Simulation summary

Crystal & System & Functional & Remark & Overall barrier to travel 10 Å from the most stable position [eV] \\
\hline
additional molybdenum atom in the amorphous Zn$_2$SiO$_4$ matrix & charge state +3, averaged over cells & r2SCAN+rVV10 on r2SCAN geometries & not checked against measurements; a learned potential made the glass; a saddle is unconfirmed & 4.09 \\
an extra Mo atom in amorphous Nb2O5 & charge 0, mean over cells & HSE06 on r2SCAN geometries & not checked against measurements; a learned potential made the glass; an electronic state is unsure & 2.74 \\
additional aluminum atom in the amorphous La$_2$O$_3$ matrix & charge state +3, averaged over cells & HSE06 on r2SCAN geometries & not checked against measurements; a learned potential made the glass; may be too low, as a lower state was found; a lower path may be missing & 5.70 \\
an extra Li atom in amorphous Zn2SiO4 & charge +1, mean over cells & r2SCAN & not checked against measurements; a learned potential made the glass; a lower path may be missing & 1.13 \\
one additional Cu atom in a densified amorphous SiO$_2$ network & charge state 0, averaged over cells & DD-PBE0 on r2SCAN geometries & not checked against measurements; the glass is a bond-switching model & 1.05 \\
an extra Zn atom in hydrogenated amorphous carbon (a-C:H) with 36% H & charge 0, mean over cells & HSE06 on r2SCAN geometries & not checked against measurements; the glass is a bond-switching model; a lower path may be missing & 2.11 \\
an extra Li atom in amorphous Al2SiO5 & charge +1, mean over cells & DD-PBE0 on r2SCAN geometries & not checked against measurements; a learned potential made the glass & 1.45 \\
additional lead atom in the amorphous SiO$_2$ matrix & charge state +1, averaged over cells & r2SCAN & this method missed its lab check; a learned potential made the glass & 0.92 \\
additional silver atom in the amorphous As$_2$Se$_3$ matrix & charge state +1, averaged over cells & HSE06 on r2SCAN geometries & the same calculation in r2SCAN missed its lab check; a learned potential made the glass; the guest binds to a flaw of the glass in some cells & 0.59 \\
additional sodium atom in the amorphous Zn$_2$SiO$_4$ matrix & charge state +1, averaged over cells & r2SCAN & not checked against measurements; a learned potential made the glass; may be too low, as a lower state was found & 1.95 \\
interstitial potassium impurity in amorphous hydrogenated carbon (a-C:H, 36% H) & charge state +1, averaged over cells & r2SCAN & not checked against measurements; the glass is a bond-switching model; a lower path may be missing & 1.46 \\
interstitial Na in organosilicate glass (SiCOH), CH3/Si = 1/3 & charge state 0, averaged over cells & PBEsol on r2SCAN geometries & not checked against measurements; the glass is a bond-switching model; charge or spin leaves the guest in some cells & 0.36 \\
one Cu interstitial in carbon-doped oxide (SiCOH) with one in four bridges being CH$_2$ & charge state 0, averaged over cells & PBEsol on r2SCAN geometries & not checked against measurements; the glass is a bond-switching model; a saddle is unconfirmed & 0.81 \\
an extra Cu atom in amorphous La2Hf2O7 & charge +1, mean over cells & HSE06 on r2SCAN geometries & not checked against measurements; a learned potential made the glass & 1.67 \\
an extra Co atom in hydrogenated amorphous silicon carbonitride (SiCN:H) with 39% H & charge +1, mean over cells & r2SCAN & not checked against measurements; the glass is a bond-switching model & 1.61 \\
isolated Na atom dissolved in bond-switching-generated amorphous SiO$_2$ of standard density & charge state 0, averaged over cells & HSE06 on r2SCAN geometries & not checked against measurements; the glass is a bond-switching model; charge or spin leaves the guest in some cells; an electronic state is unsure & 0.32 \\
interstitial Ca in H-free amorphous SiOC at 9% C & charge state +2, averaged over cells & r2SCAN+rVV10 on r2SCAN geometries & not checked against measurements; the glass is a bond-switching model & 1.59 \\
additional barium atom in the amorphous Si$_3$N$_4$ matrix & charge state 0, averaged over cells & r2SCAN+rVV10 on r2SCAN geometries & not checked against measurements; a learned potential made the glass; the guest binds to a flaw of the glass in some cells; a lower path may be missing & 8.12 \\
an extra Ca atom in amorphous InGaZnO4 & charge +2, mean over cells & DD-PBE0 on r2SCAN geometries & not checked against measurements; a learned potential made the glass; a lower path may be missing & 3.06 \\
an extra Bi atom in amorphous Si3N4 & charge +1, mean over cells & r2SCAN+rVV10 on r2SCAN geometries & not checked against measurements; a learned potential made the glass; the guest binds to a flaw of the glass in some cells; a lower path may be missing & 5.65 \\
one excess Ru atom in amorphous Si-rich silicon nitride (SiN) hydrogenated to 13 at.% H & charge state 0, averaged over cells & PBEsol on r2SCAN geometries & not checked against measurements; the glass is a bond-switching model & 4.01 \\
additional copper atom in the amorphous La$_2$O$_3$ matrix & charge state +1, averaged over cells & r2SCAN+rVV10 on r2SCAN geometries & not checked against measurements; a learned potential made the glass; a lower path may be missing & 2.53 \\
an extra Cu atom in porous organosilicate glass (SiCOH) with two methyl groups to three Si & charge 0, mean over cells & PBEsol on r2SCAN geometries & not checked against measurements; the glass is a bond-switching model & 0.23 \\
additional potassium atom in the amorphous Al$_3$O$_3$N matrix & charge state +1, averaged over cells & HSE06 on r2SCAN geometries & not checked against measurements; a learned potential made the glass; a lower path may be missing & 3.68 \\